Computed values

With DFT-r2SCAN, we obtain for double perovskite Sr2AlTaO6 in Fm-3m (+0.5% biaxial strain in the (110) plane) (remark: doubtful) a hole effective mass (harmonic mean over directions) of 1.145 m₀.

Calculations on cadmium tin oxide (CdSnO2) in Pmm2, No. 25 (at 8 GPa) with rVV10 yield a hole effective mass (harmonic mean over directions) of 0.319 m₀.

With HSE06+D3(BJ), we obtain for PtS2Cl6 in P-1, No. 2 (at 4 GPa) (remark: doubtful) a hole effective mass (harmonic mean over directions) of 2.058 m₀.

With r2SCAN+SOC, we obtain for titanium tin carbide (TiSn4C5) in P3m1, No. 156 a hole effective mass (harmonic mean over directions) of 0.506 m₀.

Calculations on Hf2NbVO8F2 in Cm, No. 8 with DFT-r2SCAN (remark: doubtful) yield a hole effective mass (harmonic mean over directions) of 2.526 m₀.

With PBEsol+D3(BJ), we obtain for Li5NI2 in Immm, No. 71 (remark: doubtful) a hole effective mass (harmonic mean over directions) of 2.518 m₀.

With DFT-PBEsol, we obtain for SrLaInO4 in I4mm a hole effective mass (harmonic mean over directions) of 0.699 m₀.

With DFT-r2SCAN, we obtain for mercury beryllium sulfide (HgBeS2) in R3m, No. 160 a hole effective mass (harmonic mean over directions) of 0.408 m₀.